Computed values

PBE0-D3(BJ) predicts that the gas-phase reaction Mg(nPr)Cl → MgCl + nPr has a reactant Mg-C distance to the leaving group of 2.086 angstrom, an overall Wiberg-Mayer bond order between the leaving ligand and the rest of the complex of 0.57, a relaxed stretching force constant of the bond being broken of 156 N/m, a q_Bader(leaving ligand) in the reactant of -0.72 e and an electronic bond dissociation energy without fragment relaxation of 273 kJ/mol.
PBE0-D3(BJ) predicts that the gas-phase reaction MgCp(iPr) → MgCp + iPr has a reactant Mg-C distance to the leaving group of 2.104 angstrom, an overall Wiberg-Mayer bond order between the leaving ligand and the rest of the complex of 0.57, a relaxed stretching force constant of the bond being broken of 148 N/m, a q_Bader(leaving ligand) in the reactant of -0.74 e and an electronic bond dissociation energy without fragment relaxation of 252 kJ/mol.
PBE0-D3(BJ) gives the gas-phase reaction Mg(iPr)2 → Mg(iPr) + iPr a reactant Mg-C distance to the leaving group of 2.119 angstrom, an overall Wiberg-Mayer bond order between the leaving ligand and the rest of the complex of 0.47, a relaxed stretching force constant of the bond being broken of 140 N/m, a q_Bader(leaving ligand) in the reactant of -0.76 e and an electronic bond dissociation energy without fragment relaxation of 236 kJ/mol.
PBE0-D3(BJ) predicts that the gas-phase reaction MgCp(iBu) → MgCp + iBu has a reactant Mg-C distance to the leaving group of 2.098 angstrom, an overall Wiberg-Mayer bond order between the leaving ligand and the rest of the complex of 0.59, a relaxed stretching force constant of the bond being broken of 151 N/m, a q_Bader(leaving ligand) in the reactant of -0.75 e and an electronic bond dissociation energy without fragment relaxation of 286 kJ/mol.
PBE0-D3(BJ) predicts that the gas-phase reaction Mg(dmp)2 → Mg(dmp) + dmp (dmp: 3-dimethylaminopropyl) has a reactant Mg-C distance to the leaving group of 2.147 angstrom, a reactant Mg-N distance to the leaving group of 2.266 angstrom, an overall Wiberg-Mayer bond order between the leaving ligand and the rest of the complex of 0.46, a q_Bader(leaving ligand) in the reactant of -0.81 e and an electronic bond dissociation energy without fragment relaxation of 366 kJ/mol.
PBE0-D3(BJ) gives the gas-phase reaction MgCp2(C2H4) → MgCp2 + C2H4 (remark: a ligand is only loosely held) a reactant Mg-C distance to the leaving group of 4.429 angstrom, an overall Wiberg-Mayer bond order between the leaving ligand and the rest of the complex of 0.00, a q_Bader(leaving ligand) in the reactant of 0.00 e and an electronic bond dissociation energy without fragment relaxation of 11 kJ/mol.